Simulation summary

Pb3ZrTi2O9 [P4mm], In substituting for Ti (site 2 of 2), 1 in 4 / PBE / calculated largest gap near E_F: 1.884 eV / calculated energy separation between the highest filled and lowest empty states: 0.000 eV
ScInN2 [Pmmn], (010)-oriented surface, 9.1 Å film / HSE06 / ionization potential (IP): 4.66 eV